First-principles data

Formula, Symmetry, System, Functional, Remark, Surface energy per unit area [J m-2]
AuSn4Sb, C2/c, "(010) surface, 8.7 Å film", DFT-HSE06, doubtful: it includes the strain energy of another functional's geometry, 0.49